Calculated properties

SiO2(0001) surface in P3121, no. 152, α-quartz structure, 16.2 Å slab, cut between atomic planes 0.54 Å apart, with O outermost on both sides, reconstructed in a cell of 4.91 × 8.51 Å, for the O atom 0.32 Å below the outermost atom by r²SCAN (remark: the slab may have begun to change phase, so it may depend on the thickness; the clean faces are a reconstruction, which may need heat to form; may depend on the slab's thickness) → Bader charge -1.63 e, minimum O-Si distance 1.609 Å